Relaxed structures from a DFT study of Hf on Si's site at the Frank partial of interstitial type in Si (Fd-3m)

They can include metastable forms and reference structures, such as a clean host or a free molecule. Learned potentials proposed many of the starting structures, and made any amorphous part.

The defect in the dipole's cell (HfSi623), relaxed in r2SCAN:
624
Lattice="20.0514 -20.3168 -0.0005 20.2121 20.3168 -0.0013 0 0 15.3992" pbc="T T T"
Si 25.354 -12.401 0.017
Si 25.37 -10.059 0.05
Si 18.651 -9.757 0.02
Si 14.123 -9.15 0.009
Si 20.899 -9.013 0.036
Si 14.138 -6.762 0.044
Si 25.571 6.791 0.032
Si 18.801 9.018 0.033
Si 25.585 9.185 -0.001
Si 21.049 9.769 0.013
Si 14.338 12.386 0.016
Si 27.655 -9.537 0.09
Si 27.65 -7.158 0.096
Si 20.925 -6.662 0.07
Si 29.911 -6.578 0.099
Si 23.205 -5.979 0.084
Si 16.374 -5.893 0.065
Si 29.969 -4.182 0.11
Si 23.25 -3.603 0.115
Si 16.387 -3.515 0.112
Si 25.545 -2.919 0.123
Si 11.8 -2.809 0.12
Si 18.667 -2.738 0.116
Hf 30.444 -0.176 0.096
Si 21.047 2.749 0.112
Si 27.962 2.868 0.093
Si 23.328 3.53 0.097
Si 16.456 3.6 0.129
Si 23.338 5.912 0.055
Si 16.499 5.975 0.091
Si 9.777 6.555 0.125
Si 18.778 6.666 0.069
Si 12.042 7.136 0.11
Si 12.039 9.517 0.09
Si 14.325 10.045 0.052
Si 25.549 -0.502 0.188
Si 18.719 -0.366 0.178
Si 20.996 0.376 0.17
Si 14.168 2.892 0.16
Si 9.756 4.16 0.173
Si 27.775 0.346 0.282
Si 14.176 0.472 0.273
Si 11.913 -0.294 0.425
Si 8.291 -1.335 1.477
Si 6.003 -1.135 1.604
Si 31.539 1.625 1.582
Si 33.741 -1.125 1.698
Si 5.942 1.126 1.661
Si 33.758 1.147 1.69
Si 3.831 1.953 1.749
Si 37.79 1.981 1.749
Si 22.074 18.35 1.741
Si 19.727 -19.147 1.764
Si 6.383 -4.762 1.844
Si 8.502 -3.63 1.843
Si 35.853 -1.948 1.78
Si 22.126 16.008 1.839
Si 19.925 19.158 1.763
Si 24.113 -16.065 1.875
Si 17.557 -15.993 1.851
Si 19.752 -15.204 1.865
Si 26.44 -13.257 1.942
Si 13.111 -13.139 1.885
Si 19.754 -12.872 1.904
Si 15.289 -12.195 1.9
Si 21.989 -12.146 1.921
Si 15.287 -9.846 1.932
Si 10.813 -9.56 1.898
Si 17.514 -9.004 1.949
Si 10.857 -7.183 1.892
Si 33.355 -4.787 1.931
Si 35.636 -4.251 1.881
Si 31.233 3.858 1.914
Si 6.358 4.735 1.9
Si 33.363 4.871 1.867
Si 28.847 7.235 1.891
Si 22.199 9.031 1.94
Si 28.89 9.61 1.895
Si 24.426 9.891 1.921
Si 17.705 12.152 1.918
Si 24.432 12.249 1.887
Si 19.939 12.882 1.897
Si 26.613 13.23 1.868
Si 19.933 15.214 1.858
Si 28.74 -10.45 2.02
Si 22.013 -9.81 1.958
Si 24.289 -9.186 1.977
Si 31.002 -7.501 2.018
Si 24.313 -6.821 2.007
Si 17.528 -6.645 1.986
Si 26.597 -6.212 2.025
Si 12.98 -6.024 1.973
Si 19.79 -5.877 1.999
Si 26.643 -3.803 2.046
Si 12.969 -3.59 2.034
Si 19.825 -3.515 2.035
Si 22.115 -2.788 2.044
Si 15.231 -2.734 2.044
Si 24.498 2.747 2.019
Si 19.892 3.528 2.033
Si 26.756 3.615 2.004
Si 19.922 5.892 1.996
Si 26.735 6.057 1.957
Si 13.109 6.202 2.038
Si 22.185 6.668 1.976
Si 15.391 6.82 2.013
Si 8.693 7.489 2.035
Si 15.413 9.182 1.98
Si 17.687 9.816 1.956
Si 10.955 10.436 2.017
Si 13.262 13.217 1.959
Si 28.936 -3.189 2.077
Si 22.161 -0.412 2.087
Si 24.445 0.346 2.113
Si 17.577 0.421 2.11
Si 17.602 2.796 2.055
Si 10.791 3.153 2.132
Si 13.071 3.796 2.075
Si 15.308 -0.34 2.169
Si 28.867 -0.737 2.355
Si 10.87 0.717 2.426
Si 8.816 -0.065 3.34
Si 30.919 0.154 3.305
Si 5.024 -1.924 3.552
Si 32.534 -1.572 3.61
Si 7.137 1.595 3.584
Si 34.706 1.954 3.624
Si 20.741 -18.344 3.697
Si 2.867 -1.159 3.659
Si 36.852 -1.141 3.698
Si 2.829 1.154 3.675
Si 36.845 1.173 3.697
Si 18.932 18.351 3.703
Si 20.826 -16.002 3.786
Si 23.044 -15.266 3.804
Si 16.481 -15.217 3.788
Si 23.078 -12.952 3.843
Si 16.44 -12.895 3.822
Si 18.652 -12.093 3.835
Si 11.958 -10.209 3.828
Si 9.708 -6.532 3.807
Si 5.178 -4.213 3.76
Si 9.725 -4.143 3.792
Si 32.257 -3.869 3.818
Si 7.441 3.878 3.822
Si 29.965 4.245 3.835
Si 34.529 4.246 3.782
Si 29.981 6.617 3.828
Si 32.131 7.749 3.812
Si 25.585 9.185 3.848
Si 27.742 10.261 3.821
Si 21.051 12.111 3.826
Si 27.784 12.624 3.799
Si 23.263 12.922 3.808
Si 16.618 12.952 3.844
Si 23.223 15.243 3.77
Si 16.649 15.267 3.807
Si 18.864 16.008 3.784
Si 25.357 -12.396 3.867
Si 25.374 -10.053 3.901
Si 18.656 -9.752 3.871
Si 27.659 -9.527 3.94
Si 14.122 -9.151 3.86
Si 20.904 -9.007 3.886
Si 14.138 -6.762 3.895
Si 20.93 -6.655 3.92
Si 23.211 -5.969 3.935
Si 16.374 -5.893 3.915
Si 27.923 2.859 3.944
Si 23.333 3.527 3.94
Si 23.339 5.91 3.901
Si 16.499 5.975 3.94
Si 18.778 6.667 3.918
Si 25.571 6.791 3.88
Si 18.801 9.018 3.883
Si 12.039 9.517 3.94
Si 21.049 9.77 3.862
Si 14.327 10.036 3.909
Si 14.344 12.374 3.881
Si 27.658 -7.144 3.951
Si 29.922 -6.566 3.957
Si 29.948 -4.167 4
Si 23.262 -3.592 3.964
Si 16.388 -3.515 3.961
Si 25.555 -2.887 3.982
Si 11.799 -2.809 3.97
Si 18.669 -2.737 3.964
Si 18.728 -0.366 4.02
Si 21.011 0.376 4.007
Si 21.051 2.749 3.957
Si 14.167 2.892 4.008
Si 16.455 3.6 3.978
Si 9.755 4.159 4.023
Si 9.776 6.554 3.975
Si 12.041 7.136 3.96
Si 25.573 -0.462 4.07
Si 14.174 0.472 4.12
Si 27.845 0.334 4.217
Si 11.912 -0.295 4.274
Si 8.289 -1.335 5.327
Si 31.379 1.373 5.353
Si 6 -1.135 5.456
Si 33.725 -1.105 5.547
Si 5.934 1.126 5.516
Si 33.67 1.158 5.494
Si 19.752 -19.148 5.634
Si 35.834 -1.943 5.613
Si 3.82 1.953 5.607
Si 37.825 1.985 5.632
Si 22.082 18.348 5.599
Si 19.935 19.157 5.626
Si 24.112 -16.065 5.726
Si 17.566 -15.989 5.709
Si 19.759 -15.201 5.719
Si 13.086 -13.192 5.731
Si 15.27 -12.222 5.749
Si 10.856 -7.182 5.744
Si 6.382 -4.761 5.696
Si 33.332 -4.732 5.749
Si 35.626 -4.246 5.725
Si 8.501 -3.629 5.694
Si 31.2 3.673 5.71
Si 6.358 4.736 5.75
Si 33.318 4.799 5.709
Si 24.431 12.25 5.737
Si 19.941 12.881 5.75
Si 26.613 13.23 5.72
Si 19.937 15.213 5.713
Si 22.13 16.007 5.692
Si 26.44 -13.256 5.792
Si 19.758 -12.87 5.756
Si 21.992 -12.144 5.772
Si 15.277 -9.866 5.781
Si 22.014 -9.809 5.808
Si 10.811 -9.558 5.752
Si 24.289 -9.184 5.827
Si 17.506 -9.014 5.798
Si 17.523 -6.653 5.835
Si 12.98 -6.024 5.824
Si 19.787 -5.881 5.848
Si 19.922 5.891 5.844
Si 26.726 6.058 5.811
Si 22.185 6.667 5.823
Si 28.835 7.248 5.759
Si 22.199 9.03 5.789
Si 15.415 9.178 5.834
Si 28.884 9.62 5.753
Si 17.688 9.814 5.807
Si 24.425 9.892 5.77
Si 17.708 12.15 5.771
Si 13.253 13.256 5.791
Si 28.741 -10.446 5.869
Si 31.003 -7.499 5.872
Si 24.312 -6.821 5.857
Si 26.593 -6.205 5.877
Si 26.633 -3.796 5.904
Si 12.969 -3.59 5.884
Si 19.822 -3.517 5.883
Si 22.113 -2.788 5.892
Si 15.231 -2.735 5.893
Si 22.148 -0.411 5.937
Si 17.603 2.795 5.902
Si 24.482 2.75 5.875
Si 19.892 3.527 5.879
Si 26.74 3.616 5.865
Si 13.072 3.795 5.925
Si 13.11 6.201 5.888
Si 15.392 6.816 5.865
Si 8.693 7.491 5.884
Si 10.956 10.438 5.867
Si 28.91 -3.152 5.951
Si 15.308 -0.34 6.014
Si 17.576 0.42 5.951
Si 24.422 0.351 5.972
Si 10.792 3.152 5.982
Si 28.842 -0.709 6.226
Si 10.874 0.716 6.275
Si 8.82 -0.066 7.188
Si 30.859 0.087 7.213
Si 5.025 -1.923 7.406
Si 7.144 1.596 7.43
Si 32.529 -1.579 7.467
Si 2.869 -1.158 7.516
Si 36.821 -1.142 7.545
Si 2.823 1.154 7.54
Si 36.781 1.172 7.528
Si 34.624 1.943 7.459
Si 20.734 -18.345 7.574
Si 20.827 -16.003 7.641
Si 16.465 -15.226 7.636
Si 5.178 -4.212 7.612
Si 9.726 -4.142 7.641
Si 34.507 4.237 7.629
Si 23.224 15.243 7.623
Si 18.855 16.011 7.632
Si 18.91 18.355 7.551
Si 23.045 -15.266 7.655
Si 23.077 -12.953 7.695
Si 16.43 -12.904 7.671
Si 25.357 -12.397 7.718
Si 18.643 -12.099 7.684
Si 11.958 -10.225 7.676
Si 18.65 -9.758 7.72
Si 14.119 -9.16 7.709
Si 20.899 -9.012 7.736
Si 14.136 -6.768 7.744
Si 9.707 -6.531 7.658
Si 32.25 -3.872 7.67
Si 7.442 3.88 7.671
Si 29.97 4.177 7.652
Si 29.991 6.569 7.661
Si 25.565 6.793 7.733
Si 32.127 7.728 7.659
Si 18.803 9.016 7.734
Si 25.582 9.186 7.699
Si 21.05 9.768 7.713
Si 27.739 10.265 7.678
Si 21.052 12.109 7.677
Si 14.336 12.396 7.718
Si 27.783 12.627 7.653
Si 23.264 12.921 7.66
Si 16.614 12.957 7.692
Si 16.64 15.272 7.654
Si 25.373 -10.054 7.75
Si 27.658 -9.527 7.79
Si 27.656 -7.145 7.799
Si 20.924 -6.661 7.77
Si 29.919 -6.564 7.807
Si 23.203 -5.975 7.784
Si 16.371 -5.898 7.764
Si 29.938 -4.167 7.843
Si 23.247 -3.599 7.816
Si 16.386 -3.518 7.81
Si 25.533 -2.89 7.835
Si 11.8 -2.809 7.82
Si 18.665 -2.74 7.812
Si 21.042 2.749 7.807
Si 27.903 2.831 7.799
Si 23.319 3.532 7.793
Si 16.458 3.596 7.827
Si 23.333 5.913 7.753
Si 16.502 5.97 7.79
Si 9.777 6.555 7.824
Si 18.78 6.665 7.768
Si 12.042 7.136 7.808
Si 12.04 9.517 7.789
Si 14.324 10.051 7.752
Si 25.525 -0.466 7.932
Si 18.712 -0.368 7.867
Si 20.985 0.376 7.85
Si 14.169 2.891 7.858
Si 9.756 4.16 7.872
Si 14.178 0.471 7.97
Si 11.915 -0.295 8.123
Si 27.785 0.306 8.064
Si 8.295 -1.334 9.177
Si 31.357 1.347 9.228
Si 6.007 -1.134 9.306
Si 33.702 -1.107 9.415
Si 5.949 1.126 9.364
Si 33.643 1.155 9.37
Si 22.067 18.352 9.448
Si 19.687 -19.147 9.489
Si 6.383 -4.759 9.546
Si 8.502 -3.628 9.544
Si 35.815 -1.94 9.471
Si 3.839 1.954 9.454
Si 37.735 1.973 9.494
Si 22.124 16.009 9.541
Si 19.915 19.159 9.475
Si 24.115 -16.064 9.577
Si 17.549 -16 9.557
Si 19.746 -15.209 9.567
Si 26.441 -13.256 9.641
Si 13.08 -13.205 9.583
Si 19.748 -12.877 9.605
Si 15.262 -12.23 9.599
Si 21.984 -12.151 9.621
Si 15.273 -9.872 9.631
Si 10.811 -9.567 9.598
Si 17.501 -9.019 9.648
Si 10.857 -7.188 9.591
Si 33.326 -4.733 9.602
Si 35.619 -4.245 9.576
Si 31.187 3.652 9.555
Si 6.36 4.736 9.6
Si 33.305 4.784 9.562
Si 28.848 7.215 9.599
Si 22.198 9.03 9.642
Si 28.891 9.596 9.596
Si 24.425 9.89 9.623
Si 17.705 12.152 9.619
Si 24.431 12.248 9.588
Si 19.939 12.883 9.598
Si 26.611 13.233 9.571
Si 13.251 13.255 9.641
Si 19.932 15.215 9.56
Si 28.741 -10.449 9.717
Si 22.008 -9.815 9.657
Si 24.283 -9.19 9.676
Si 31.001 -7.505 9.717
Si 24.306 -6.828 9.705
Si 17.518 -6.658 9.685
Si 26.586 -6.213 9.725
Si 12.979 -6.028 9.672
Si 19.78 -5.886 9.697
Si 26.622 -3.806 9.748
Si 12.969 -3.592 9.734
Si 19.813 -3.523 9.734
Si 22.099 -2.794 9.743
Si 15.231 -2.736 9.743
Si 24.468 2.747 9.724
Si 19.891 3.526 9.733
Si 26.727 3.617 9.709
Si 19.922 5.89 9.696
Si 26.724 6.053 9.658
Si 13.111 6.201 9.737
Si 22.184 6.667 9.677
Si 15.392 6.817 9.71
Si 8.694 7.489 9.733
Si 15.414 9.179 9.674
Si 17.687 9.816 9.655
Si 10.956 10.434 9.715
Si 28.898 -3.159 9.792
Si 22.103 -0.417 9.782
Si 24.353 0.349 9.807
Si 17.578 0.419 9.807
Si 17.602 2.794 9.755
Si 10.792 3.153 9.831
Si 13.073 3.795 9.774
Si 15.309 -0.341 9.867
Si 28.822 -0.716 10.052
Si 10.877 0.717 10.125
Si 8.824 -0.067 11.039
Si 30.803 0.106 11.118
Si 5.026 -1.923 11.251
Si 32.483 -1.571 11.33
Si 7.15 1.595 11.282
Si 20.74 -18.346 11.397
Si 2.869 -1.159 11.358
Si 36.804 -1.143 11.403
Si 2.829 1.154 11.373
Si 36.694 1.17 11.414
Si 34.501 1.908 11.393
Si 18.897 18.357 11.404
Si 20.824 -16.004 11.487
Si 23.042 -15.268 11.503
Si 16.452 -15.239 11.485
Si 23.074 -12.955 11.543
Si 16.421 -12.914 11.521
Si 18.635 -12.106 11.533
Si 11.958 -10.225 11.524
Si 9.708 -6.533 11.505
Si 5.177 -4.211 11.461
Si 9.727 -4.144 11.49
Si 32.242 -3.871 11.523
Si 7.444 3.88 11.521
Si 29.982 4.16 11.511
Si 34.494 4.215 11.483
Si 29.998 6.554 11.514
Si 32.125 7.728 11.509
Si 25.585 9.183 11.55
Si 27.743 10.258 11.518
Si 21.05 12.111 11.526
Si 27.785 12.622 11.497
Si 23.262 12.922 11.509
Si 16.614 12.957 11.541
Si 23.222 15.244 11.47
Si 16.639 15.273 11.503
Si 18.853 16.013 11.481
Si 25.354 -12.401 11.566
Si 25.37 -10.059 11.599
Si 18.645 -9.765 11.569
Si 27.655 -9.535 11.638
Si 14.118 -9.16 11.559
Si 20.893 -9.019 11.585
Si 27.651 -7.156 11.645
Si 14.136 -6.768 11.594
Si 20.917 -6.668 11.619
Si 23.195 -5.985 11.633
Si 16.371 -5.898 11.614
Si 27.894 2.831 11.635
Si 23.325 3.53 11.649
Si 23.337 5.912 11.606
Si 16.499 5.975 11.64
Si 18.778 6.666 11.619
Si 25.57 6.79 11.584
Si 18.801 9.017 11.583
Si 12.04 9.515 11.637
Si 21.049 9.769 11.563
Si 14.326 10.038 11.595
Si 14.341 12.377 11.556
Si 29.915 -6.578 11.652
Si 29.932 -4.186 11.676
Si 23.238 -3.61 11.665
Si 16.385 -3.518 11.661
Si 25.522 -2.909 11.681
Si 11.801 -2.809 11.669
Si 18.664 -2.74 11.665
Si 25.446 -0.487 11.742
Si 18.714 -0.368 11.726
Si 20.989 0.375 11.715
Si 21.045 2.748 11.663
Si 14.168 2.892 11.708
Si 16.456 3.599 11.678
Si 9.757 4.16 11.722
Si 9.777 6.555 11.674
Si 12.042 7.134 11.658
Si 27.654 0.312 11.807
Si 14.178 0.471 11.821
Si 11.916 -0.295 11.974
Si 8.294 -1.336 13.026
Si 6.005 -1.135 13.153
Si 5.944 1.126 13.21
Si 19.725 -19.149 13.314
Si 35.776 -1.93 13.32
Si 33.648 -1.107 13.286
Si 31.045 1.242 13.294
Si 33.41 1.152 13.306
Si 3.832 1.953 13.297
Si 37.787 1.975 13.303
Si 22.075 18.349 13.292
Si 19.927 19.157 13.315
Si 24.113 -16.065 13.425
Si 17.552 -15.999 13.403
Si 19.747 -15.208 13.415
Si 13.079 -13.2 13.432
Si 15.261 -12.226 13.448
Si 10.812 -9.562 13.446
Si 10.857 -7.185 13.44
Si 6.383 -4.763 13.394
Si 33.342 -4.779 13.425
Si 35.619 -4.241 13.422
Si 8.502 -3.631 13.392
Si 31.203 3.6 13.407
Si 6.358 4.735 13.449
Si 33.295 4.79 13.405
Si 28.849 7.227 13.44
Si 28.89 9.604 13.441
Si 24.431 12.249 13.437
Si 19.938 12.883 13.447
Si 26.613 13.229 13.418
Si 19.931 15.215 13.408
Si 22.125 16.007 13.39
Si 26.439 -13.258 13.491
Si 19.749 -12.877 13.453
Si 21.983 -12.153 13.47
Si 15.275 -9.869 13.481
Si 22.005 -9.819 13.506
Si 24.279 -9.198 13.526
Si 17.503 -9.017 13.497
Si 17.521 -6.655 13.535
Si 12.98 -6.025 13.521
Si 19.783 -5.884 13.548
Si 19.922 5.891 13.546
Si 26.733 6.053 13.511
Si 22.184 6.668 13.527
Si 22.199 9.03 13.491
Si 15.413 9.181 13.527
Si 17.687 9.815 13.505
Si 24.426 9.891 13.471
Si 17.705 12.151 13.467
Si 13.256 13.223 13.476
Si 28.739 -10.452 13.567
Si 31 -7.511 13.564
Si 24.298 -6.838 13.553
Si 26.577 -6.233 13.572
Si 26.622 -3.834 13.593
Si 12.969 -3.59 13.584
Si 19.817 -3.521 13.585
Si 28.89 -3.179 13.612
Si 22.105 -2.793 13.595
Si 15.231 -2.735 13.594
Si 28.759 -0.712 13.638
Si 22.126 -0.416 13.649
Si 24.487 2.748 13.58
Si 17.601 2.796 13.606
Si 19.891 3.527 13.584
Si 26.751 3.614 13.562
Si 13.072 3.796 13.625
Si 13.11 6.202 13.587
Si 15.391 6.819 13.562
Si 8.693 7.487 13.583
Si 10.954 10.43 13.564
Si 15.308 -0.34 13.719
Si 24.39 0.349 13.668
Si 17.576 0.42 13.661
Si 10.792 3.153 13.682
Si 10.874 0.717 13.975
Si 8.821 -0.067 14.888
Si 5.026 -1.924 15.1
Si 7.144 1.595 15.13
Si 34.611 1.942 15.136
Si 20.743 -18.346 15.242
Si 32.541 -1.743 15.219
Si 2.87 -1.159 15.206
Si 36.817 -1.146 15.233
Si 2.83 1.154 15.222
Si 36.772 1.17 15.211
Si 18.908 18.356 15.242
Si 20.825 -16.004 15.335
Si 16.46 -15.226 15.332
Si 5.178 -4.213 15.309
Si 9.726 -4.144 15.34
Si 30.026 4.216 15.35
Si 34.502 4.238 15.319
Si 27.785 12.622 15.347
Si 23.223 15.243 15.319
Si 16.64 15.271 15.349
Si 18.855 16.012 15.329
Si 23.043 -15.268 15.352
Si 23.075 -12.955 15.392
Si 16.431 -12.902 15.367
Si 18.644 -12.099 15.381
Si 11.962 -10.21 15.373
Si 9.708 -6.533 15.355
Si 32.303 -4.009 15.385
Si 7.442 3.879 15.371
Si 30.006 6.595 15.358
Si 32.135 7.75 15.358
Si 27.743 10.259 15.367
Si 21.051 12.111 15.375
Si 23.263 12.921 15.358
Si 16.614 12.956 15.389
